Computed values

Within PET-OMat-S (machine-learned potential), cubic perovskite CaNbO3 [Pm-3m] (remark: without LO-TO splitting) is found to have a top optical phonon of 635 cm⁻¹.
triclinic C₁₂H₄I₄O₂S₄ [P1̄] (at 3 GPa) was studied in rVV10 (remark: without LO-TO splitting), where its top optical phonon equals 3167 cm⁻¹.
cubic Zr₁₅Ru [Pm3̄m] was studied in PET-OMat-S (machine-learned potential) (remark: without LO-TO splitting), where its top optical phonon equals 182 cm⁻¹.
Within SevenNet-0 (machine-learned potential), tetragonal Sc₅Bi₄S [I4/mmm] (remark: without LO-TO splitting) is found to have a top optical phonon of 339 cm⁻¹.
tetragonal Pt₄Te [P4̄2₁c] was studied in PET-OMat-S (machine-learned potential) (remark: without LO-TO splitting), where its top optical phonon equals 169 cm⁻¹.
Within PBEsol, trigonal MgCdBe₂Se₄ [P3m1] (remark: without LO-TO splitting) is found to have a top optical phonon of 539 cm⁻¹.
Within PET-OMat-S (machine-learned potential), orthorhombic Ru₃PtPdNi₇ [Fmmm] (remark: without LO-TO splitting) is found to have a top optical phonon of 267 cm⁻¹.
Within PET-OMat-S (machine-learned potential), Hf2ReRh [P4/mmm] (remark: without LO-TO splitting) is found to have a top optical phonon of 189 cm⁻¹.
tetragonal MgRePd₆ [I4mm] was studied in PET-OMat-S (machine-learned potential) (remark: without LO-TO splitting), where its top optical phonon equals 241 cm⁻¹.
orthorhombic BaCd₃O₄ [Cmmm] was studied in MACE-MPA-0 (machine-learned potential) (remark: without LO-TO splitting), where its top optical phonon equals 436 cm⁻¹.
rhombohedral HgZn₄S₂Se₃ [R3m] was studied in Stillinger-Weber (force field) (remark: without LO-TO splitting), where its top optical phonon equals 450 cm⁻¹.
Pt3Ag2Cu2 [C2/m] was studied in EAM (force field) (remark: without LO-TO splitting), where its top optical phonon equals 214 cm⁻¹.
rhombohedral LaPdCuGa [R3m] was studied in PBEsol (remark: without LO-TO splitting), where its top optical phonon equals 209 cm⁻¹.
Within PET-OMAD-S (machine-learned potential), trigonal SrAg₂S₂ [P3̄m1] (remark: without LO-TO splitting) is found to have a top optical phonon of 261 cm⁻¹.
Within PBEsol, trigonal GeC (germanium carbide) [P3m1] (at 5 GPa) (remark: without LO-TO splitting) is found to have a top optical phonon of 807 cm⁻¹.
triclinic C₆H₆N₂O₂Te [P1̄] (at 1.5 GPa) was studied in r2SCAN+D3(BJ) (remark: without LO-TO splitting), where its top optical phonon equals 3466 cm⁻¹.
Within SevenNet-l3i5 (machine-learned potential), tetragonal AuHg₄ [I4/m] (remark: without LO-TO splitting) is found to have a top optical phonon of 100 cm⁻¹.
Within EAM (force field), orthorhombic Ag₇Cu [Fmmm] (remark: without LO-TO splitting) is found to have a top optical phonon of 183 cm⁻¹.
Within PET-MAD-S 1.6+D3(BJ) (machine-learned potential), orthorhombic C₆H₃I₃ [P2₁2₁2₁] (at 1.5 GPa) (remark: without LO-TO splitting) is found to have a top optical phonon of 3212 cm⁻¹.
AgAuIn2Te4 [I-42m] was studied in PET-OMat-S+D3(BJ) (machine-learned potential) (remark: without LO-TO splitting), where its top optical phonon equals 168 cm⁻¹.
cubic MgNbOsAl [F4̄3m] was studied in PET-OMat-S (machine-learned potential) (remark: without LO-TO splitting), where its top optical phonon equals 349 cm⁻¹.
Within PET-OMat-S (machine-learned potential), tetragonal Ru₂Rh₂Cu₂AlGa [P4mm] (remark: without LO-TO splitting) is found to have a top optical phonon of 303 cm⁻¹.
Within SevenNet-0 (machine-learned potential), tetragonal HfMn₂P₂ [I4/mmm] (remark: without LO-TO splitting) is found to have a top optical phonon of 397 cm⁻¹.
Ga4AlBAs6 [P3m1] was studied in PET-OMat-S (machine-learned potential) (remark: without LO-TO splitting), where its top optical phonon equals 607 cm⁻¹.
rhombohedral Pb₂Cd₂SSe₃ [R3m] was studied in PBEsol (remark: without LO-TO splitting), where its top optical phonon equals 221 cm⁻¹.
NaScAg2Cl6 [R3] was studied in PBEsol (remark: without LO-TO splitting), where its top optical phonon equals 286 cm⁻¹.
Sr2SbTaO6 [R-3] (at 6 GPa) was studied in r2SCAN (remark: without LO-TO splitting), where its top optical phonon equals 784 cm⁻¹.
Within PET-OMat-S (machine-learned potential), tetragonal Sr₃Li₂Fe₂O₅Se₂ [I4/mmm] (remark: without LO-TO splitting) is found to have a top optical phonon of 711 cm⁻¹.
Within PET-OMat-S (machine-learned potential), cubic ZnNi₃S₄ [P4̄3m] (remark: without LO-TO splitting) is found to have a top optical phonon of 327 cm⁻¹.
trigonal Nb₂WSi₃C₆ [P3m1] was studied in PET-OMAD-S (machine-learned potential) (remark: without LO-TO splitting), where its top optical phonon equals 821 cm⁻¹.
orthorhombic Na₂CuBr₄ [Cmmm] was studied in PET-OMat-S (machine-learned potential) (remark: without LO-TO splitting), where its top optical phonon equals 208 cm⁻¹.
orthorhombic K₂CdSi [Cmcm] was studied in PBEsol (remark: without LO-TO splitting), where its top optical phonon equals 303 cm⁻¹.